Computed values

compound  case  functional  remark  solute segregation energy from its most stable site in bulk Cu to the most favourable segregation site (negative for exothermic segregation) [eV]
tungsten at a coherent Σ3 (111)[1-10] twin boundary in face-centered cubic copper  GB solute coverage = 1.51 atoms nm⁻²  r2SCAN meta-GGA  this method missed its lab check; the solute's site lies off the boundary plane  -0.03